First-principles data

CCa$_2$O$_4$ (Pnma) was studied in r2SCAN, where its STH binding energy equals 0.93 eV and its self-trapped hole level depth equals 2.69 eV.
Within r2SCAN+rVV10, FNaO$_3$Te (P2$_1$/c) is found to have a STH binding energy of 1.13 eV and a self-trapped hole level depth of 2.45 eV.
LaNaO$_5$S (P2$_1$/c) was studied in r2SCAN, where its STH binding energy equals 0.88 eV and its self-trapped hole level depth equals 2.07 eV.
Within r2SCAN+rVV10, F$_{32}$GeMg$_3$Zn$_{12}$ (Cmmm) is found to have a STH binding energy of 1.60 eV and a self-trapped hole level depth of 3.15 eV.
Nd2O2S (P-3m1) was studied in r2SCAN, where its STH binding energy equals 0.01 eV and its self-trapped hole level depth equals 0.64 eV.
Within r2SCAN+rVV10, F$_4$MoO (I4) is found to have a STH binding energy of 1.26 eV, a self-trapped hole level depth of 3.20 eV and an activation energy for hole hopping of 0.37 eV.
F$_4$LiO$_2$Tc (P$\bar{4}$2$_1$m) was studied in r2SCAN+rVV10, where its STH binding energy equals 1.37 eV and its self-trapped hole level depth equals 2.94 eV.
Zn2(NH2)F3 (Pmn21) was studied in r2SCAN, where its STH binding energy equals 1.05 eV and its self-trapped hole level depth equals 2.32 eV.
Within r2SCAN, Mg$_3$O$_8$V$_2$ (Cmce) is found to have a STH binding energy of 0.60 eV and a self-trapped hole level depth of 1.69 eV.
Within r2SCAN, CO$_2$ (I$\bar{4}$2d) is found to have a STH binding energy of 0.72 eV and a self-trapped hole level depth of 2.41 eV.
O$_5$S$_2$ (P1) was studied in r2SCAN+rVV10, where its STH binding energy equals 1.29 eV and its self-trapped hole level depth equals 3.20 eV.
H$_2$SSi (Amm2) was studied in r2SCAN+rVV10 (remark: no self-trapped carrier was found), where its STH binding energy equals 0.00 eV.